Computed values

- Hf3S2Se4Te2Zr (Cm): rVV10 Hill-averaged shear modulus G_H 19.87 GPa, Young's modulus (Voigt–Reuss–Hill average) 49.06 GPa, highest Gamma-point phonon wavenumber of the calculated cell 276.5 1/cm, ΔH_mix relative to Zr2SSe2Te (Pm) and Hf2SSe2Te (Pm) 1.110 meV atom⁻¹, polycrystalline Poisson's ratio ν (Hill average) 0.235
- AsBa2La2P (Imma): r²SCAN wavenumber of the lowest-lying optical phonon at the Brillouin zone centre (negative if imaginary) -56.19 1/cm
- Ti2FeCoAl8 (I4/mmm): HISS average DOS within approximately ±0.4 eV of the Fermi level 0.271 states/eV per atom, DOS spin polarization near E_F 14.98 %, largest on-site spin moment 1.737 μB
- Zr-Pt-Ag-Au compound Zr8Pt2AgAu (I4/mmm), biaxially strained by -0.8% in the (100) plane: HSE cell volume per atom 20 Å3/atom
- HfNb5Pd2 (Immm), +1% biaxial strain in the (100) plane: HSE average DOS within approximately ±0.2 eV of the Fermi level 0.832 states/eV per atom, strain energy 1.486 meV atom⁻¹, mean biaxial stress (tension positive) 1.287 GPa
- CuGa2LiS2Se2 (C2): PET-OMat-S (machine-learned potential) formation energy per atom -0.7 eV per atom
- S2Se4Sn3 (Cm), biaxially strained by +1.5% in the (001) plane: r²SCAN+D3(BJ) cell volume per atom 26 Å3/atom
- Ir5Ni (P4/mmm): HSE cell volume per atom 13 Å3/atom
- ordered GaP0.25As0.75 (P3m1): r²SCAN cell volume per atom 22 Å3/atom
- rubidium gold carbide RbAuC2 (P42/mmc): AM05 highest Gamma-point phonon wavenumber of the calculated cell 1997 1/cm
- CdCu2S2Se2Ti (Fmm2): LDA Hill-averaged shear modulus G_H 13.71 GPa, Young's modulus (Voigt–Reuss–Hill average) 39.11 GPa, polycrystalline Poisson's ratio ν (Hill average) 0.426, polycrystalline longitudinal sound velocity 4.544 km/s, polycrystalline transverse sound velocity 1.630 km/s
- trigonal selenium, under uniaxial strain of +1% in the [0001] direction: LDA (remark: doubtful: it relaxed to a cell whose proportions differ from the given one's by over 8%) strain energy 0.551 meV atom⁻¹, uniaxial stress σ (positive in tension) 0.760 GPa
- AlInO6SnSr (R3): r²SCAN wavenumber of the lowest-lying optical phonon at the Brillouin zone centre (negative if imaginary) 104.0 1/cm, mean high-frequency relative permittivity 3.204, directionally averaged long-wavelength refractive index 1.790, refractive index difference n_e − n_o -0.162
- barium scandium bismuth oxide Ba2ScBiO6 (R-3): optPBE-vdW (remark: doubtful) harmonic average of the effective mass of holes over crystal directions 2.046 m_e
- TlHCl (I4/mmm): LDA cell volume per atom 23 Å3/atom
- Hf-Pd compound HfPd5 (Cmmm): MACE-MPA-0 (machine-learned potential) (remark: without LO-TO splitting) highest optical phonon frequency at Γ 187 1/cm